| formula | method | q_Nb (Hirshfeld, product 1) [e] | length of the new carbon–chlorine bond in the second reaction product [Å] | second-product Mayer bond order for the newly created C–Cl bond | Hirshfeld partial charge q(C) in the second product [e] |
|---|---|---|---|---|---|
| gas-phase abstraction from Nb(CH3)3Cl2 by CH3 to form Nb(CH3)3Cl and CH3Cl | ωB97X-D3(BJ) | 0.73 | 1.77 | 0.97 | -0.08 |